First-principles data

At the r²SCAN level, HoRu2Si2 (I4/mmm) shows a real permittivity ε′ at 633 nm of 5.9 and an absorptive part ε2 of the complex permittivity for 633 nm light of 15. According to r²SCAN+rVV10 shifted to the HSE06 gap, monoclinic C11H7N5 (Cc) has a refractive index at 589 nm for light polarized nearly perpendicular to the ab plane of 1.53, a refractive index nb at 589 nm of 2.07 and a 589 nm refractive index along an indicatrix axis inclined at 3° to a of 2.30. At the r²SCAN+rVV10 level, alpha-CaCl2·4H2O shows a stiffness coefficient c11 of 54.6 GPa, a stiffness coefficient c12 of 21.0 GPa, a stiffness coefficient c13 of 14.9 GPa, a stiffness coefficient c22 of 55.0 GPa, a stiffness coefficient c23 of 24.8 GPa and a stiffness coefficient c33 of 58.0 GPa. At the r²SCAN level, KPbBrF2 (Cmcm) shows an electron effective mass along a of 0.83 m0, a conduction-band effective mass along b of 1.1 m0 and an electron effective mass along [001] of 1.3 m0.